With r2SCAN, we obtain for Na2S2O6·2H2O (Pnma, no. 62) a hole mass (along a) of 19 m_e, a hole mass (along b) of 21 m_e and a hole mass (along c) of 23 m_e. With r2SCAN, we obtain for La2Pt4In3Sn (P-4m2, no. 115) a plasma frequency of 4.09 eV, a rms Fermi velocity of 5.11 ×10⁵ m/s, a resistivity times mean free path of 15.7 ×10⁻¹⁶ Ω m², a lowest plasma frequency of 2.93 eV, a highest plasma frequency of 4.56 eV and a resistivity times mean free path along best axis of 12.3 ×10⁻¹⁶ Ω m². With r2SCAN, we obtain for Ti6CO2 (Pnnm, no. 58) a states at the Fermi level of 0.71 per eV per atom. Calculations on Ba2TiAs2 (Ibam, no. 72) with r2SCAN+rVV10 yield a field gradient Vzz (Ba) of -4.54 ×10²¹ V/m², a field gradient's asymmetry (Ba) of 0.13, a quadrupole coupling size (Ba) of 25.9 MHz, a highest NQR line (Ba) of 13.0 MHz, a field gradient Vzz (Ti) of -3.53 ×10²¹ V/m² and a field gradient's asymmetry (Ti) of 0.35. With r2SCAN+rVV10 shifted to the HSE06 gap, we obtain for CsNpGe2Br8 (R-3) an onset of direct absorption at 1 per μm of 3.30 eV, a calculated onset above band gap of 0.27 eV, an onset of direct absorption at 10 per μm of 4.77 eV, a direct absorption at 589 nm of 0.00 per μm and an efficiency of an ideal solar cell 0.5 μm thick by direct absorption of 2.2 %. Calculations on Fe3RhIr (Cmcm, no. 63) with r2SCAN yield a sizes of spin moments (with spin-orbit coupling, Rh) of 1.11 μB, a sizes of spin moments (with spin-orbit coupling, Ir) of 0.96 μB and a net spin moment (with spin-orbit coupling) of 11.46 μB per formula unit. With r2SCAN, we obtain for Ag6ZnGa2 (C2/m) a quadrupole coupling size (Ga) of 6.96 MHz and a highest NQR line (Ga) of 3.50 MHz. Calculations on Ta2CoNiIr2Zn2 (P-4m2, no. 115) with r2SCAN yield a nearest neighbours (Ta–Co) of 2.63 Å, a nearest neighbours (Ta–Ir) of 2.63 Å, a nearest neighbours (Co–Zn) of 2.64 Å, a nearest neighbours (Ir–Zn) of 2.64 Å and a nearest neighbours (Ni–Zn) of 2.64 Å.